{"formula": "Hf-Zr-Fe compound Hf₂ZrFe₉", "sg": "R3̄m, No. 166", "case": "Va_Hf⁰ defect, 36 atoms/cell", "xc": "vdW-DF-C09", "density of states N(E) averaged over approximately E_F ± 0.4 eV [states/eV per atom]": 1.077, "spin polarization near E_F [%]": -7.54, "net magnetic moment of the simulation cell (spin only) [μB]": 38.75, "largest local spin magnetic moment μ_spin [μB]": 1.761}
{"formula": "ordered Sn₀.₂₅Si₀.₅Ge₀.₂₅Se₂", "sg": "C2, No. 5", "xc": "HSE06", "K_0 [GPa]": 18}
{"formula": "TiPtSe3Te", "sg": "P3m1", "case": "neutral Se-on-Te antisite, 24-atom cell", "xc": "optB86b-vdW", "density of states N(E) averaged over approximately E_F ± 0.4 eV [states/eV per atom]": 0.460}
{"formula": "Cd₄SnS₅ (cadmium tin sulfide)", "sg": "I4/mmm, No. 139", "case": "(100) slab, t_film = 7.7 Å", "xc": "SOGGA", "CBM depth below vacuum [eV]": 4.48}
{"formula": "Sr₂Ru₂O₇ (strontium ruthenium oxide)", "sg": "I4₁/amd, No. 141", "case": "Se_O defect (next to 4 Sr), 1 of 28 replaced", "xc": "PBEsol", "remark": "doubtful", "lattice parameter a [Å]": 7.399, "unit-cell parameter c [Å]": 10.35, "mean dopant–neighbour distance over the 4 closest atoms [Å]": 2.223, "relative change in mean atomic volume [%]": 2.171}
{"formula": "TaAs₂ (tantalum arsenide)", "sg": "I4/mmm, No. 139", "case": "(001) slab, t_film = 8.5 Å", "xc": "r2SCAN+SOC", "calculated band gap [eV]": 0.00}
{"formula": "NiAl2O4", "sg": "Fd-3m", "case": "Mo substituting for Ni, 1 in 4", "xc": "PBEsol", "lattice parameter a [Å]": 8.132, "mean dopant–neighbour distance over the 4 closest atoms [Å]": 1.943, "relative change in mean atomic volume [%]": 2.360}
{"formula": "r-BN", "sg": "R3m, No. 160", "xc": "r2SCAN+rVV10", "lattice parameter a [Å]": 2.500, "unit-cell parameter c [Å]": 9.760, "expt.": "a = 2.504, c = 10 Å (r-BN, 298 K, X-ray structural analysis)"}
{"formula": "Ag2GeSiS4", "sg": "Pmn21", "case": "(010) surface, 12.8 Å film", "xc": "HSE06", "CBM depth below vacuum [eV]": 3.39}
{"formula": "TaMoS2Se2", "sg": "P2/m", "case": "sheet, 1 layer", "xc": "r2SCAN", "density of states N(E) averaged over approximately E_F ± 0.2 eV [states/eV per atom]": 0.467}
{"formula": "Sn₄PtS₁₀ (tin platinum sulfide)", "sg": "P3̄m1, No. 164", "case": "Sb_S defect (site 3 of 5), 1 of 30 replaced", "xc": "MS-PBEl", "remark": "doubtful: the moment doesn't fit the electron count, so bands are partly filled on this k-mesh", "net magnetic moment of the simulation cell (spin only) [μB]": 0.750, "largest local spin magnetic moment μ_spin [μB]": 0.130}
{"formula": "FeBiO₄ (iron bismuth oxide)", "sg": "Cmmm, No. 65", "xc": "r2SCAN", "average volume per atom [A^3/atom]": 12.1}
{"formula": "In7GaSe6S2", "sg": "P1", "case": "neutral Ga interstitial, 32-atom cell, from the pure elements", "xc": "PBEsol+D3(BJ)", "remark": "doubtful: it includes the strain energy of another functional's geometry", "formation energy E_f [eV]": 0.88}
{"formula": "Ca-Pt-Au compound Ca₆Pt₅Au", "sg": "Immm, No. 71", "xc": "r2SCAN+SOC", "density of states N(E) averaged over approximately E_F ± 0.4 eV [states/eV per atom]": 0.243}
{"formula": "Nb-Pd compound Nb₃Pd₂", "sg": "I4/mmm, No. 139", "case": "(101) slab, t_film = 8.3 Å", "xc": "HISS", "remark": "doubtful: it includes the strain energy of another functional's geometry", "γ_surf [J/m²]": 2.48}
{"formula": "NiCo₂Ge₂ (nickel cobalt germanide)", "sg": "P6̄m2, No. 187", "xc": "PBEsol", "remark": "not the ground state; without LO-TO splitting", "top zone-centre optical mode [1/cm]": 345}